Crystal  Case  Functional  Theoretical E_g [eV]
AlTa3C2 MAX phase  -2% biaxial strain parallel to (0001)  WC  0.00